DFT results

Task: estimate the r2SCAN meta-GGA result for ordered Zr0.5Ti0.5N (P-6m2).
Answer: density of states within about 0.2 eV of the Fermi level 0.277 states/eV per atom, mean Fermi velocity 4.188 10⁵ m/s, Drude plasma energy (mean over directions) 4.356 eV, Drude plasma energy (in the basal plane) 3.372 eV, Drude plasma energy (along c) 5.847 eV and resistivity times mean free path, ρλ (mean over directions) 14.66 10⁻¹⁶ Ω m²